Calculated properties

formula & symmetry & system & method & density of states within about 0.4 eV of the Fermi energy [states/eV per atom] \\
\hline
C15 Al2Sc & Fd-3m, #227 & neutral Al on the Sc site, 24 atoms per supercell & LDA & 0.528 \\